Calculated properties

crystal & system & theory & remark & result \\
\hline
wurtzite GaN alloyed with Sc at 8.33% of the cation sites & (0001) thin film under +1% biaxial strain, one quasirandom Ga$_{44}$Sc$_4$N$_{48}$ supercell & r2SCAN+rVV10 & - & unit-cell volume per cation site 23.40 Å3; lattice parameter ratio c/a 1.593; u$_{avg}$ (wurtzite internal parameter) 0.3813; (σ$_{xx}$ + σ$_{yy}$)/2 with z along the plane normal, tensile positive 3.9 GPa \\
amorphous InGaZnO4 with 6.9 OH per nm² & surface Zn atom (bonded to 4 O; 2.5 Å below the adsorbate-free surface's top heavy atom) beside reacted ClF3 (split into ClF2O (with O from the slab, on In) and F (on In)), coverage 0.86 per nm² & r2SCAN on r2SCAN+rVV10 geometries & one small patch, and a learned potential made the glass; the surface is metastable, as it has a lower form; other products may be lower & Zn Bader charge (ground state) 1.31 e; Bader charge of Zn with the core hole (hole charge included) 1.90 e \\
monoclinic HfO$_2$ & Sc$_{\mathrm{Hf}}$ defect, charge state -1, free-carrier scattering neglected, defect concentration 1×10²⁰ cm⁻³, lattice parameters a < b < c & HSE06 (partly with r2SCAN force constants) + T-matrix and Boltzmann transport & the same calculation in r2SCAN missed its lab check on dopants that give free carriers; the defect's scattering is probably a little low; the host's anharmonic force constants fit less well than usual & κ$_L$ along a at 300 K 12.5 W m⁻¹ K⁻¹; lattice thermal conductivity along the b axis at 300 K 13.4 W m⁻¹ K⁻¹; lattice thermal conductivity perpendicular to the ab plane at 300 K 10.7 W m⁻¹ K⁻¹ \\
a-InGaZnO (In:Ga:Zn = 1:4:1) & Ga atom (neighbours O at 1.83, 1.86, 1.88 and 1.90 Å; nearest metal Zn at 2.84 Å; 4.01 Å from the defect) at an O vacancy (charge +1; the missing O was bonded to 3 Ga; nearest metals Ga at 1.6 Å, Ga at 1.8 Å, Ga at 2.4 Å, Ga at 3.6 Å and Ga at 3.7 Å) & r2SCAN meta-GGA & not checked against measurements; a learned potential made the glass; this method's Ga and In couplings were 30 to 70% too small in two measured radicals; the isotropic part lacks core polarization; this form is never the stable one in HSE06 & ⁶⁹Ga isotropic hyperfine coupling constant 64.1 MHz; ⁶⁹Ga principal HFCC (smallest in magnitude) 59.5 MHz; ⁶⁹Ga hyperfine tensor eigenvalue of second-largest magnitude 60.1 MHz; largest-magnitude principal value of the ⁶⁹Ga hyperfine tensor 72.7 MHz \\
4H-SiC(0001), with one H on each top Si atom, after replacing 12.2 H per nm² by F & reaction H(surface) + HF(g) → F(surface) + H2(g), simulation cell with a 0.98 nm² cross-section parallel to the surface & rev-vdW-DF2//r2SCAN+rVV10 & r2SCAN+rVV10 missed its lab check on metals; a rebuilt layer, which a real surface needn't reach; on the hexagonally stacked one of this polytype's two terraces & mean energy change of the reaction on going from zero to this coverage -1.24 eV; mean ΔE$_{rxn}$ from 9.2 nm⁻² up to this coverage -1.17 eV \\
gas-phase reaction N2 → 2 N & - & a collision-limit estimate on CCSD(T)//PBE0-D3(BJ) with Lindemann falloff & not checked against measurements & decadic logarithm of the maximum rate coefficient in s⁻¹ at 300 °C in 100 Pa of N$_2$ -76.9 \\
gas-phase dissociative ionization e⁻ + SnH2Me → SnH2 + CH3⁺ + 2 e⁻ & - & ωB97M-V//ωB97X-D3(BJ) & not checked against measurements & thermochemical onset at 0 K 11.47 eV \\
Si-N hydrolysis step in acidic wet etching of SiCN (modeled by the Si(OH)$_3$-N(CH$_3$)$_2$ cluster) with aqueous H$_3$O⁺ & 1 M etchant, 3 more waters treated explicitly, associative channel & ωB97M-V/SMD//B3LYP-D4 & this method missed its lab check; ωB97M-V's Si-N barriers are far below those from measured etch rates & gas-phase electronic energy component of the Gibbs free energy of activation at 25 °C 48.3 kJ/mol; ΔΔG‡_solv (continuum model, 25 °C) -4.5 kJ/mol; ZPE part of the Gibbs barrier (25 °C) -9.5 kJ/mol; ΔH‡_thermal (25 °C, excl. ZPE) -0.1 kJ/mol; entropic barrier −TΔS‡ at 25 °C -3.5 kJ/mol \\
non-crystalline In$_2$O$_3$ & In atom (bonded to 5 O; 2.53 Å from the defect) at interstitial H (charge +1; as a hydroxyl; nearest metals In at 2.5 Å, In at 2.6 Å, In at 2.9 Å, In at 3.1 Å and In at 3.3 Å) & r2SCAN meta-GGA & such values missed their lab check, which had only other elements; a learned potential made the glass; the structure isn't a minimum in HSE06 & C_Q(¹¹⁵In) 336 MHz; η$_Q$ 0.79 \\
SiMe3(NHSiMe3) adsorbed on Si0.5Ge0.5(100)-(2×1), with one H on each dimer atom & molecular adsorbate, areal density 0.82 nm⁻² & r2SCAN+rVV10 & one random arrangement of the alloy & sum of the net atomic Bader charges over the adsorbate -0.01 e; adsorbate-induced shift of the vacuum level -0.06 eV \\
gas-phase ion-pair formation e⁻ + AlCl(OSiMe3) → AlCl⁻ + OSiMe3⁺ (rearranged) + e⁻ & - & PBE0-D3(BJ)//ωB97X-D3(BJ) & not checked against measurements & thermochemical onset at 0 K 9.42 eV \\
W$_2$Br$_8$S$_2$(cr) & crystalline molecular solid, P21/c symmetry, primitive-cell Z = 2 & rev-vdW-DF2 & - & mean bond length ⟨d(W–S)⟩ 2.103 Å; mean bond length ⟨d(W–Br)⟩ 2.602 Å; closest intermolecular S···S contact 3.50 Å; nearest Br–S distance between neighboring molecules 3.57 Å; closest intermolecular Br···Br contact 3.65 Å; nearest W–Br distance between neighboring molecules 4.37 Å \\